Calculated properties

r²SCAN gives the (11-20) surface of ScTlGeCl6 (space group #149) (10.0 Å film) a valence band maximum below the vacuum level of 6.93 eV. TASK predicts that a sheet of Pt3TiTeSe7 (space group #8) (1 layer) (remark: doubtful) has a valence band maximum below the vacuum level of 5.64 eV. GGA-PBEsol predicts that the (11-20) surface of BaTlAs (space group #156) (11.5 Å film) has a valence band maximum below the vacuum level of 3.48 eV. HSE03 predicts that the (11-20) surface of NiGeO3 (space group R-3) (7.4 Å film) has a valence band maximum below the vacuum level of 7.85 eV. HSE06+D3(BJ) gives a sheet of ordered WS1.5Te0.5 (space group #12) (4 layers) a valence band maximum below the vacuum level of 4.57 eV. LDA predicts that the (11-20) surface of Ga4AlP3As2 (space group R3m) (5.9 Å film) has a valence band maximum below the vacuum level of 5.53 eV. LDA gives a sheet of MnRhCl6 (space group C2) (1 layer) a valence band maximum below the vacuum level of 6.36 eV. HSE gives neutral antisite Se on the S sublattice in a sheet of ZnPSeS2 (30-atom cell) a valence band maximum below the vacuum level of 6.39 eV. LDA predicts that the (110) surface of In3Se2S2 (space group C2/m) (14.8 Å film) has a valence band maximum below the vacuum level of 5.52 eV. GGA-PBEsol gives the (110) surface of Ca2V2O7 (space group #12) (11.2 Å film) a valence band maximum below the vacuum level of 6.83 eV. r²SCAN predicts that the (110) surface of NaAlSe2 (space group I-42d) (11.7 Å film) has a valence band maximum below the vacuum level of 5.81 eV. GGA-PBEsol gives the (11-20) surface of SrRuNiO6 (space group #149) (5.0 Å film) a valence band maximum below the vacuum level of 6.05 eV. GGA-PBEsol predicts that the (110) surface of CaHe2ZrF6 (space group #225) (6.0 Å film) has a valence band maximum below the vacuum level of 9.08 eV. r²SCAN predicts that the (11-20) surface of ZnSiO3 (space group #160) (9.4 Å film) has a valence band maximum below the vacuum level of 7.11 eV. optB86b-vdW predicts that the (110) surface of BeCdO2 (space group #122) (6.5 Å film) has a valence band maximum below the vacuum level of 5.98 eV. HSE gives the (11-20) surface of Rb2K2CdP2 (space group #166) (14.5 Å film) a valence band maximum below the vacuum level of 2.97 eV. r²SCAN predicts that the (100) surface of ordered Mg0.5Zn0.5O (space group #51) (10.6 Å film) has a valence band maximum below the vacuum level of 5.32 eV. HSE predicts that the (010) surface of TlF3 (space group #62) (7.1 Å film) has a valence band maximum below the vacuum level of 11.01 eV. rVV10 predicts that a sheet of CdAt2 (space group #166) (1 layer) has a valence band maximum below the vacuum level of 5.87 eV. r²SCAN+rVV10 gives the (010) surface of Ag2SnSSe2 (space group #36) (3.6 Å film) a valence band maximum below the vacuum level of 5.30 eV. HSE predicts that the (010) surface of Cs2K2OsO4 (space group C2/m) (9.6 Å film) has a valence band maximum below the vacuum level of 3.19 eV. PBEsol+D3(BJ) predicts that the (001) surface of MgH2OCl2 (space group #62) (5.6 Å film) has a valence band maximum below the vacuum level of 5.70 eV. GGA-PBEsol gives the (001) surface of CdAs2 (space group #14) (12.3 Å film) a valence band maximum below the vacuum level of 4.99 eV. HSE gives the (11-20) surface of NaLaSe2 (space group R-3m) (13.0 Å film) a valence band maximum below the vacuum level of 5.08 eV. GGA-PBEsol gives the (100) surface of Cd2Zn3S3Se2 (space group #44) (7.9 Å film) a valence band maximum below the vacuum level of 5.80 eV. LDA predicts that the (11-20) surface of NaGeP (space group #186) (10.9 Å film) has a valence band maximum below the vacuum level of 3.79 eV. HSE12+SOC gives the (100) surface of SnGe2 (space group #119) (8.4 Å film, hydrogen-capped) (remark: doubtful: this k-mesh is coarse for a metal) a valence band maximum below the vacuum level of 4.78 eV. r²SCAN+SOC gives the (11-20) surface of In5N2PAs2 (space group #160) (7.9 Å film) a valence band maximum below the vacuum level of 5.27 eV. HSE predicts that the (110) surface of CaIrO3 (space group #63) (6.0 Å film) (remark: doubtful) has a valence band maximum below the vacuum level of 5.57 eV. HSE gives the (110) surface of Sr2AuBi (space group Fm-3m) (13.9 Å film) a valence band maximum below the vacuum level of 3.24 eV. r²SCAN+D3(BJ)-ATM predicts that a sheet of ZnPS3 has a valence band maximum below the vacuum level of 6.69 eV. HSE predicts that the (10-10) surface of Cs2ThI6 (space group #164) (21.7 Å film) has a valence band maximum below the vacuum level of 6.27 eV.